First-principles data

[r²SCAN with HSE06 band edges] Si(001) contacted by BaSi: Φ_Bn = 0.43 eV, Φ_Bp = 0.69 eV
[r²SCAN with HSE06 band edges] PdPb2 on Si(111) (remark: this method failed its lab check): Φ_Bn = 0.64 eV, Φ_Bp = 0.48 eV